Computed values

## amorphous Al2O3 with 7.2 OH per 100 Å² of surface, reaction GaCl3 → GaCl2* + Cl* at a full inhibitor layer of aniline (bound by aniline + OH* → C6H6N* + H2O; 4.5 per nm²), 1.11 nm² surface unit cell
optB88-vdW//r2SCAN+rVV10 results
remark: not checked against measurements; in the adsorbed product the ligand only bridges to the surface; one patch of a glass that a learned potential made; the slab has a lower form
adsorbed-product state energy with respect to the isolated reactants: 0.04 eV